Task: estimate the GGA-PBEsol result for monoclinic hafnium dioxide.
Answer: avg. NN distance at the Hf site (7 neighbors) 2.131 Å